At the vdW-DF2 level, AgCu₅P [P4/mmm, tetragonal] shows a density of states N(E) averaged over approximately E_F ± 0.4 eV of 0.328 states/eV per atom.

According to DFT-PBEsol, neutral Va(Ni) in BaNi₂Ga₂ [I4/mmm, tetragonal] (supercell size: 25 atoms) has a density of states N(E) averaged over approximately E_F ± 0.4 eV of 0.665 states/eV per atom.

At the GAM level, Ca₂MgCu₂ [P3̄m1, trigonal] (remark: doubtful: it relaxed to a cell whose proportions differ from the given one's by over 8%) shows a density of states N(E) averaged over approximately E_F ± 0.4 eV of 0.684 states/eV per atom.

At the DFT-HSE06 level, InAl₂PAs₂ [C2/m, monoclinic] shows a density of states N(E) averaged over approximately E_F ± 0.4 eV of 0.283 states/eV per atom.

According to r2SCAN+SOC, Ir(Si) in tantalum disilicide (TaSi₂) [P3₂12, trigonal] (sublattice concentration 1/18) has a density of states N(E) averaged over approximately E_F ± 0.4 eV of 0.328 states/eV per atom.

According to DFT-r2SCAN, Sn(Ge) in Sr₂Rh₅Ge₄ [Fmmm, orthorhombic] (sublattice concentration 1/12) has a density of states N(E) averaged over approximately E_F ± 0.4 eV of 0.364 states/eV per atom.

At the DFT-r2SCAN level, a neutral Al vacancy (site 1 of 2) in Sc4AgAl3 [Pmmm] (32-atom cell) shows a density of states N(E) averaged over approximately E_F ± 0.4 eV of 0.681 states/eV per atom.

According to DFT (LDA), Ca₆Mg₅Al [C2/m, monoclinic] has a density of states N(E) averaged over approximately E_F ± 0.4 eV of 0.741 states/eV per atom.